First-principles data

formula; symmetry; case; theory; result; experiment
SnSeS; R3m; -; HSE06+D3; formation enthalpy -0.5 eV/atom; -
Sr3AsI3; I4132; Rb on Sr's site; the study of a defect (r2SCAN, along one configuration coordinate); "acceptor emission bandwidth at RT 0.34 eV; Huang-Rhys factor of the defect 23.0"; -
Ca2TeSe (101); Pmmn; -; r2SCAN+rVV10; surface energy 0.6 J/m^2; -
NaSr7Ir4Ta4O24 (11-1); P1; -; r²SCAN; surface energy 1.5 J/m^2; -
Hg; P6/mmm; -; r²SCAN; "ρ 12.62 g/cm3; E_coh per atom 0.46 eV/atom; electronic density of states at the Fermi level N(EF) 0.277 per eV per atom"; Hg (solid, R-3m): density 14.193 g/cm³ (234.35 K), cohesive energy 65 kJ/mol (0 K)
ZnPt3O6; Cmmm; -; r²SCAN; "elastic shear modulus 68 GPa; Young's modulus 186 GPa"; -
B-site ordered inverse spinel NiFe2O4; P4_122; elements: metals; r2SCAN+U; minimum anti-site pair energy 0.17 eV; -
LiCaLuMg3N4; Pc; -; r²SCAN; volume 12 Å³/atom; -
TaGaSi (010); Cmcm; -; r²SCAN; molecular H2 adsorption energy (DFT, r2SCAN) -0.06 eV; -
Ba26EuGe12O3; I4/m; -; r²SCAN; bulk modulus B 26 GPa; -
Ni3ZnN (211); Pm-3m; spin-paired calculation; r²SCAN; surface energy 1.9 J/m^2; -
h-MgO; P63/mmc; -; a search for surface states (r2SCAN); "computed combined extension of occupied and unoccupied surface states into the gap 0.17 eV; computed extent of occupied surface states into the band gap 0.00 eV; computed extent of unoccupied surface states into the band gap 0.17 eV"; -
AgGaAl2S5; P2_1; -; HSE06; "computed direct gap Eg^dir 3.08 eV; ρ 3.32 g/cm3; energy relative to competing phases 47 meV per atom"; -
ilmenite-type MgSnO3; -; -; HSE06; computed energy band gap 4.6 eV; MgSnO3 (phase not stated): optical gap 3.38 eV (film, direct allowed, spray-deposited from 1:1 Mg:Sn solution, annealed at 500 C, Tauc plot)
Re5CN; P-3m1; -; r²SCAN; formation enthalpy -0.1 eV/atom; -
K4Na4Tl3InAl4F24; P-42m; -; r2SCAN+rVV10; "elastic shear modulus 27 GPa; Young's modulus 70 GPa"; -
Cr3Ir2Au2; P2/m; -; r²SCAN; bulk modulus B 175 GPa; -
K13Sc24S40; R-3m; -; r2SCAN+rVV10; volume 22 Å³/atom; -
Mg2Co2NiSi; Cmcm; -; GGA-PBEsol; "largest atomic magnetic moment 0.62 μB; volume magnetization μ0M 0.00 T; modulus of the electron spin polarization P(EF) 0.00 %; E(lowest non-FM order) − E(FM) -4 meV per magnetic atom"; -
KScO2; P6_3/mmc; -; HSE06; volume 14 Å³/atom; -
Pd2Te3S; P6_3/mmc; -; r2SCAN+rVV10; bulk modulus B 70 GPa; -
Tl3Sc(AsO4)4; C2/m; -; HSE06; computed band gap in the presence of spin-orbit coupling 2.79 eV; -
Li5B6C6; P-31m; -; r²SCAN; formation enthalpy -0.3 eV/atom; -
MgBeInAsTe2; P6_3mc; -; r2SCAN+rVV10; "ρ 4.80 g/cm3; energy relative to competing phases 54 meV per atom; E_coh per atom 3.30 eV/atom"; -